Computed values

1. Ta3Nb2VAs3P3 [C2], +4.5% uniaxial strain along [001], other dimensions held: PET-OMat-S (machine-learned potential) elastic strain energy 33.10 meV per atom, axial stress under uniaxial loading (tensile positive) 13.32 GPa
2. silica [#180], uniaxially strained by -1.6% along [0001]: PET-OMat-S+D3(BJ) (machine-learned potential) elastic strain energy 1.091 meV per atom, axial stress under uniaxial loading (tensile positive) -1.549 GPa
3. wurtzite indium antimonide, under +3.38% shear between [11-20] and [0001]: r2SCAN+D3(BJ) elastic strain energy 2.186 meV per atom, shear stress σs 0.599 GPa
4. ordered PbS0.25Te0.75 [#166], (0001) biaxial strain, ε = +1.5%: DFT (PBEsol) elastic strain energy 2.785 meV per atom, average in-plane normal stress (+ tensile, − compressive) 0.950 GPa
5. NiLa4O8 [#65], uniaxially strained by -0.5% along [001]: DFT (PBEsol) elastic strain energy 0.174 meV per atom, axial stress under uniaxial loading (tensile positive) -0.749 GPa
6. GaCoRuTa [#216], (111) biaxial strain, ε = +2%: PET-OMat-S (machine-learned potential) elastic strain energy 13.23 meV per atom, average in-plane normal stress (+ tensile, − compressive) 7.268 GPa
7. In2AlN2As [P3m1], +1% biaxial strain in the (0001) plane: DFT (PBEsol) (remark: doubtful) elastic strain energy 1.789 meV per atom
8. silicon ditelluride [#205], +1.6% strain along the [111] axis, no transverse cell relaxation: PET-OMAD-S (machine-learned potential) elastic strain energy 1.027 meV per atom, axial stress under uniaxial loading (tensile positive) 0.754 GPa